Q: What does r²SCAN give for MoNbTa$_{4}$C$_{6}$ (#8) (remark: doubtful: the cell and its end members may not have kept one structure)?
A: The energy of mixing from Ta2MoC3 and Ta2NbC3 in the C2/m structure is -3.563 meV/atom.